At the GGA-PBEsol level, FePb2TaO6 [I4/m] (remark: not the ground state; without LO-TO splitting) shows a maximum zone-center phonon frequency (no LO-TO splitting) of 787 1/cm.
At the MS2 level, LiO3 [Imm2] shows a N(E) within ~0.2 eV of E_F of 0.191 states/eV per atom and an average electron speed at the Fermi level of 3.488 10⁵ m/s.
According to SOGGA, Nb7Ge [I4/mmm] has a computed VBM–CBM gap of 0.00 eV.
According to PET-OMAD-S+D3(BJ) (machine-learned potential), BiSbS4 [P1] has a V/N of 21.4 Å3/atom.
At the r2SCAN+D3(BJ) level, ordered ZrS0.8Se1.2 [P3m1] shows a computed VBM–CBM gap of 0.63 eV.
At the PET-MAD-S 1.6 (machine-learned potential) level, V2LaSi2C [P4/mmm] (under +2.4% shear between [100] and [001]) shows an elastic strain energy of 2.654 meV per atom and a stress in shear of 2.317 GPa.
At the GGA-PBEsol level, Li2Ge2Te3 [C2/m] shows an electron band mass of 0.41 m₀.
According to r²SCAN, InNbTaC [P-3m1] has a C33 of 295.9 GPa, a C44 of 115.8 GPa, a ν_VRH of 0.248, a longitudinal wave speed c_L in a polycrystal of 5.472 km/s, a transverse elastic wave velocity in the polycrystal of 3.167 km/s and a Debye temperature from elastic constants of 418.2 K.
At the GGA-PBEsol level, Fe3Mn [Pmma] (uniaxial strain ε = +1.5% along [100]) shows an a-axis lattice constant of 3.982 angstrom, a cell length b of 3.948 angstrom, a c-axis length of 5.512 angstrom, a density of 8.526 g cm⁻³, a nearest-neighbor distance averaged over all atoms of 2.397 angstrom and a shortest Mn–neighbor distance in the first coordination shell of 2.380 angstrom.
At the PBEsol+D3(BJ) level, KLaO2 [P63/mmc] (at 10 GPa) shows a computed VBM–CBM gap of 3.51 eV.
According to r²SCAN, CaLaAuCd [F-43m] (on the lattice of CaLaAuZn) has a K_0 of 72 GPa.
At the WC level, PbIn2Ca [P4/mmm] shows a V/N of 26.5 Å3/atom.
At the vdW-DF2 level, Ni6PdFe5 [Cmmm] (uniaxial strain ε = -1.5% along [100]) shows a net magnetic moment μ of 1.37 μB per atom.
According to B3LYP, PrSCl [P4/nmm] (under +3.6% shear between [110] and [001]) has a net magnetic moment μ of 0.67 μB per atom.
At the r²SCAN level, Hf3AlN [Cmcm] shows an a-axis lattice constant of 3.309 angstrom, a cell length b of 11.34 angstrom, a c-axis length of 8.855 angstrom, a density of 11.52 g cm⁻³ and a nearest-neighbor distance averaged over all atoms of 2.364 angstrom. Measurements on Hf3AlN (phase not stated) find a density of 11.2 g/cm³ (ceramic).
According to HSE, Cu3Ni4 [I4/mmm] (+1.5% (001) biaxial strain, out-of-plane dimension fixed) has a net magnetic moment μ of 0.42 μB per atom.
At the GGA-PBE level, Mn3IrSi [P212121] shows a heat of formation of -0.29 eV atom⁻¹.
According to HSE, InPd3Sc4 [R-3m] has a C33 of 170.6 GPa, a C44 of 39.25 GPa, a ν_VRH of 0.331, a longitudinal wave speed c_L in a polycrystal of 4.859 km/s, a transverse elastic wave velocity in the polycrystal of 2.445 km/s and a Debye temperature from elastic constants of 305.4 K.
According to r²SCAN, YTaO4 (yttrium orthotantalate) [Cmc2_1] (same cell size and shape as BiTaO4) has a nearest-neighbor distance averaged over all atoms of 2.020 angstrom and a ⟨d⟩ from the Y site to its 6 NNs of 2.399 angstrom.
According to GW (G0W0 from HSE06), Cs2TaOI5 [I4mm] has a computed VBM–CBM gap of 3.34 eV.
At the LDA level, Cu2SrSiS4 [I-42m] shows an electron band mass of 0.48 m₀.
At the LDA level, CoCu3Pt4 [P4/mmm] shows a net magnetic moment μ of 0.32 μB per atom.
At the HSE06+D3(BJ) level, C4H10N2O4 [P2_1/c] shows a computed VBM–CBM gap of 4.63 eV.
According to rev-vdW-DF2, CdGeI4 [C2/m] (P = 4 GPa) has a computed direct band gap of 1.987 eV.
At the r2SCAN-L level, In2Ca3O6 [I4/mmm] (P = 3 GPa) shows a computed direct band gap of 2.200 eV.
According to r²SCAN, Fr2AsOF5 [I4mm] (uniaxial strain ε = -2.4% along [110]) (remark: doubtful) has a directional harmonic mean hole mass ⟨1/m_h*⟩⁻¹ of 2.729 m₀.
According to r²SCAN, Bi2HfSb [Cmc2_1] has a N(E) within ~0.2 eV of E_F of 0.437 states/eV per atom, a Hill-averaged shear modulus G_H of 35.11 GPa, a polycrystalline Young's modulus (Hill) of 90.22 GPa, a ν_VRH of 0.285, a longitudinal wave speed c_L in a polycrystal of 3.241 km/s and a transverse elastic wave velocity in the polycrystal of 1.778 km/s.
At the GGA-PBEsol level, U2O2Cl5 [Cmmm] shows a largest single-site spin moment (m_max) of 1.555 μ_B.
At the MGGAC level, C10H8N2S2 [P2_1/c] (remark: doubtful) shows an electron band mass of 1.92 m₀.
According to r2SCAN-L, Au4HfScSi2 [Amm2] ((001) in-plane biaxial strain of -1.6%) has a N(E) within ~0.2 eV of E_F of 0.265 states/eV per atom.
At the vdW-DF-cx level, ordered Mg0.25Zn0.75Te [P-4m2] shows a C13 of 36.65 GPa, a C33 of 58.37 GPa, a C44 of 19.53 GPa, a ν_VRH of 0.337, a longitudinal wave speed c_L in a polycrystal of 3.624 km/s and a transverse elastic wave velocity in the polycrystal of 1.795 km/s.
At the rVV10 level, C10H24Cu2N4O8 [P-1] (P = 0.5 GPa) (remark: not the ground state; without LO-TO splitting) shows a maximum zone-center phonon frequency (no LO-TO splitting) of 3089 1/cm.